| compound | space group | case | method | remark | result |
|---|---|---|---|---|---|
| MoRu₂V₈ | C2/m | - | DFT (r2SCAN) | - | bulk modulus 234 GPa |
| CaIrSnZn | C2/m | - | DFT (r2SCAN) | - | quadrupole coupling size (Zn) 26.0 MHz; highest NQR line (Zn) 7.81 MHz; field gradient Vzz (Sn) 16.0 ×10²¹ V/m²; field gradient's asymmetry (Sn) 0.24 |
| SrIn2Te2Se2 | Cccm | - | r²SCAN+rVV10 | - | energy above hull 40 meV/atom; cohesive energy 3.54 eV/atom; density 5.31 g/cm³; formation energy with spin-orbit coupling -1.013 eV/atom |
| Hf₆In₅Zn | Cmmm | - | DFT (r2SCAN) | - | states at the Fermi level per eV per atom of its element (Hf 5d) 0.95; states at the Fermi level per eV per atom of its element (Zn 3d) 0.018; states at the Fermi level per eV per atom of its element (In 5s) 0.009; states at the Fermi level per eV per atom of its element (In 5p) 0.20 |
| CoMoP | Pnma | - | DFT (r2SCAN) | - | net moment 0.0 μB per atom |
| AuBaIrSb₂ | P4/nmm | - | hybrid DFT (HSE06) | - | calculated band gap with spin-orbit coupling 0.00 eV |
| HI₃Li | P1̄ | - | r²SCAN+rVV10 shifted to the HSE06 gap | - | refractive index at 589 nm (at 34° from a) 1.87; refractive index at 589 nm (at 45° from c) 2.15; refractive index at 589 nm (at 44° from b) 3.04 |
| SrIr2Si2 | Fddd | 193Ir Mössbauer spectrum | DFT (r2SCAN) | - | isomer shift against Ir metal (Ir) 0.31 mm/s |
| ClH₂I₃K₆ | C2/m | - | r²SCAN+rVV10 | - | volume 34 Å³ per atom |
| AgS₃ScSn | Cmcm | - | r²SCAN+SOC | - | valence spin splitting 0.00 meV; valence spin splitting coefficient α 0.00 eV Å; conduction spin splitting 0.00 meV; conduction spin splitting coefficient α 0.00 eV Å |
| MnU2N3 | Immm | - | DFT (r2SCAN) | metallic, and in good metals electrons carry most of the heat | bulk over shear modulus 1.86; longitudinal sound speed 5.19 km/s; transverse sound speed 2.90 km/s; mean sound speed 3.23 km/s; Debye temperature 410 K; minimum lattice thermal conductivity 1.1 W/(m K) |
| Co₃Cu₂Ho | P6/mmm | - | DFT (r2SCAN) | - | mean Bader charge (Ho) 1.61 e; mean Bader charge (Co) -0.26 e; mean Bader charge (Cu) -0.42 e |